{"compound": "an extra Ar atom in amorphous Ti35Al15N50", "system": "in one cell, at the most stable site, with nearby atoms N 2.80, Al 2.87, N 3.03, N 3.04, Al 3.06, N 3.09, Al 3.11, Ti 3.14, N 3.15, N 3.17, Ti 3.32, Ti 3.43, Ti 3.74, Ti 4.02 Å away", "method": "r²SCAN", "remark": "a most stable site has a host atom moved to another place, and a lower one may have been missed; a learned potential made the glass", "lowest of the three Ar vibrational frequencies with host atoms fixed [cm^-1]": 134, "Ar local vibrational mode (LVM) frequency (middle of three, fixed host) [cm^-1]": 155, "Ar vib. freq. (highest of 3, fixed host) [cm^-1]": 202}